DFT results

amorphous Ga2O3, O atom (bonded to 4 Ga; 3.80 Å from the defect) at interstitial H (charge -1; as a hydroxyl; nearest metals Ga at 2.5 Å, Ga at 2.6 Å, Ga at 2.6 Å, Ga at 2.7 Å and Ga at 3.0 Å) | HSE06 on r²SCAN geometries (remark: such values missed their lab check; a learned potential made the glass; metals trap two of the electrons, and in HSE06 such forms are almost never as stable as charge +1) | ¹⁷O C_Q: -1.51 MHz
amorphous In-Ga-Zn oxide (In:Ga:Zn = 2:1:1), O atom (bonded to 2 In and 2 Zn; 3.42 Å from the defect) at interstitial H (charge -1; as a hydroxyl; nearest metals Zn at 2.5 Å, Ga at 2.8 Å, In at 2.8 Å, In at 3.0 Å and In at 3.0 Å) | r²SCAN (remark: such values missed their lab check; a learned potential made the glass; it may ionize in a larger cell; metals trap two of the electrons, and in HSE06 such forms are almost never as stable as charge +1) | ¹⁷O C_Q: -1.41 MHz | quadrupolar asymmetry parameter ηQ: 0.67
amorphous InGaZnO4 (a-InGaZnO4), O atom (bonded to 1 In, 1 Ga and 2 Zn; 3.07 Å from the defect) at an O vacancy (charge +2; the missing O was bonded to 1 In, 2 Ga and 1 Zn; nearest metals Ga at 2.3 Å, In at 2.4 Å, Ga at 2.5 Å, Ga at 2.8 Å and Zn at 2.9 Å) | LAK on r²SCAN geometries (remark: such values missed their lab check; a learned potential made the glass) | ¹⁷O C_Q: 2.90 MHz
non-crystalline In–Ga–Zn oxide with [In]:[Ga]:[Zn] = 4:2:3, O atom (bonded to 3 In and 1 Ga; 2.50 Å from the defect) at an O vacancy holding two H (charge 0; as two H on metals; the missing O was bonded to 3 In; nearest metals In at 2.0 Å, In at 2.2 Å, In at 2.3 Å, Ga at 3.0 Å and Zn at 3.1 Å) | r²SCAN (remark: such values missed their lab check; a learned potential made the glass) | ¹⁷O C_Q: -2.90 MHz | quadrupolar asymmetry parameter ηQ: 0.77
In-Zn-O in the amorphous phase (In:Zn at. ratio 1:1), O atom (bonded to 2 In and 2 Zn; 2.73 Å from the defect) at interstitial H (charge -1; as H on metal; nearest metals Zn at 1.7 Å, In at 1.8 Å, Zn at 2.7 Å, Zn at 2.8 Å and Zn at 2.8 Å) | r²SCAN (remark: such values missed their lab check; a learned potential made the glass; usually not the lowest form at this charge) | ¹⁷O C_Q: 2.86 MHz | quadrupolar asymmetry parameter ηQ: 0.51
non-crystalline In–Ga–Zn oxide with [In]:[Ga]:[Zn] = 1:4:1, O atom (bonded to 1 In and 2 Ga at 1.87 to 2.08 Å), defect-free, quenched sample 2 | r²SCAN (remark: such values missed their lab check; a learned potential made the glass) | ¹⁷O C_Q: 5.59 MHz | quadrupolar asymmetry parameter ηQ: 0.58
non-crystalline In–Ga–Zn oxide with [In]:[Ga]:[Zn] = 1:1:2, O atom (bonded to 1 In, 1 Ga and 2 Zn at 1.90 to 2.30 Å), defect-free, quenched sample 6 | LAK on r²SCAN geometries (remark: such values missed their lab check; a learned potential made the glass) | ¹⁷O C_Q: 3.85 MHz
non-crystalline In–Ga–Zn oxide with [In]:[Ga]:[Zn] = 2:2:1, O atom (bonded to 2 In and 1 Ga; to 3 In and 1 Ga without the defect; 3.47 Å from the defect) at interstitial H (charge +1; as a hydroxyl; nearest metals In at 2.6 Å, In at 2.8 Å, In at 2.9 Å, In at 3.0 Å and Ga at 3.1 Å) | r²SCAN (remark: such values missed their lab check; a learned potential made the glass) | ¹⁷O C_Q: 4.81 MHz | quadrupolar asymmetry parameter ηQ: 0.46
In-Ga-O in the amorphous phase (In:Ga at. ratio 1:1), O atom (neighbours Ga at 1.84 Å (which has 4 O), In at 2.08 Å (6 O), In at 2.10 Å (5 O); 2.47 Å from the defect) at an O vacancy (charge 0; the missing O was bonded to 3 In and 1 Ga; nearest metals Ga at 1.7 Å, In at 2.0 Å, In at 2.5 Å, In at 2.7 Å and In at 3.2 Å) | r²SCAN (remark: such values missed their lab check; a learned potential made the glass; it may ionize in a larger cell) | ¹⁷O C_Q: 5.32 MHz | quadrupolar asymmetry parameter ηQ: 0.24
amorphous In-Zn oxide (In:Zn = 5:1), O atom (bonded to 3 In and 1 Zn; 2.87 Å from the defect) at interstitial H (charge +1; as a hydroxyl; nearest metals Zn at 2.2 Å, In at 2.5 Å, In at 2.5 Å, Zn at 2.7 Å and In at 2.8 Å) | r²SCAN (remark: such values missed their lab check; a learned potential made the glass) | ¹⁷O C_Q: -1.65 MHz | quadrupolar asymmetry parameter ηQ: 0.44
non-crystalline In–Ga–Zn oxide with [In]:[Ga]:[Zn] = 2:1:2, O atom (neighbours In at 2.09 Å (which has 6 O), In at 2.09 Å (4 O), In at 2.10 Å (6 O); 2.4 Å from the defect) at interstitial H (charge -1; as H on metal; nearest metals Ga at 1.7 Å, Ga at 1.8 Å, In at 2.7 Å, Zn at 3.0 Å and Ga at 3.3 Å) | HSE06 on r²SCAN geometries (remark: such values missed their lab check; a learned potential made the glass; usually not the lowest form at this charge) | ¹⁷O C_Q: 5.81 MHz | quadrupolar asymmetry parameter ηQ: 0.55
non-crystalline In–Ga–Zn oxide with [In]:[Ga]:[Zn] = 3:2:1, O atom (bonded to 2 In and 1 Ga at 1.83 to 2.19 Å), defect-free, quenched sample 1 | LAK on r²SCAN geometries (remark: such values missed their lab check; a learned potential made the glass) | ¹⁷O C_Q: 3.26 MHz